Formula & System & Functional & Remark & Result \\
\hline
a-GaZnO (Ga:Zn = 5:1) & 60 Ga atoms, undefected host, quenched structure no. 3 & DFT (r2SCAN) & not checked against measurements; a learned potential made the glass & mean initial-state Ga 1s binding-energy shift (of the 38 bonded to 4 O, relative to the mean of all) 0.06 eV; mean initial-state Ga 1s binding-energy shift (of the 20 bonded to 5 O, relative to the mean of all) -0.11 eV \\
a-InGaO (In:Ga = 1:5) & 60 Ga atoms, undefected host, quenched structure no. 4 & DFT (r2SCAN) & not checked against measurements; a learned potential made the glass & mean initial-state Ga 1s binding-energy shift (of the 36 bonded to 4 O, relative to the mean of all) 0.08 eV; mean initial-state Ga 1s binding-energy shift (of the 23 bonded to 5 O, relative to the mean of all) -0.12 eV \\